* HfRu$_2$Y (P4/mmm, No. 123), -2.4% biaxial strain in the (001) plane: GGA-PBE (remark: doubtful) E(ε) − E(0) 22.22 meV per atom